DFT results

DFT (r2SCAN) predicts that CuY₂As₂ (P6₃/mmc) has a reflectance (450 nm) of 38 %, a reflectance (550 nm) of 49 %, a reflectance (633 nm) of 47 % and a reflectance (650 nm) of 48 %. DFT (r2SCAN) gives RhCo₂ScB (P4/mmm) a reflectance (450 nm) of 50 %, a reflectance (550 nm) of 52 %, a reflectance (633 nm) of 57 % and a reflectance (650 nm) of 59 %. DFT (r2SCAN) gives Zn₅Pd₂La (Immm) a reflectance (450 nm) of 64 %, a reflectance (550 nm) of 73 %, a reflectance (633 nm) of 77 % and a reflectance (650 nm) of 77 %. DFT (r2SCAN) predicts that Y2Co3Ge (P63/mmc) has a reflectance (450 nm) of 54 %, a reflectance (550 nm) of 56 %, a reflectance (633 nm) of 58 % and a reflectance (650 nm) of 58 %. DFT (r2SCAN) predicts that Al₂Ag₉Mg (P4/mmm) has a reflectance (450 nm) of 54 %, a reflectance (550 nm) of 75 %, a reflectance (633 nm) of 81 % and a reflectance (650 nm) of 82 %. DFT (r2SCAN) predicts that Pd₂MgY₂ (P4/mbm) has a reflectance (450 nm) of 47 %, a reflectance (550 nm) of 54 %, a reflectance (633 nm) of 56 % and a reflectance (650 nm) of 58 %. r2SCAN+rVV10 predicts that LaYTe2 (R-3m) has a reflectance (450 nm) of 11 %, a reflectance (550 nm) of 22 %, a reflectance (633 nm) of 37 % and a reflectance (650 nm) of 39 %. DFT (r2SCAN) gives Pt₃NiLa₂Si₄ (P4̄m2) a reflectance (450 nm) of 40 %, a reflectance (550 nm) of 43 %, a reflectance (633 nm) of 47 % and a reflectance (650 nm) of 47 %.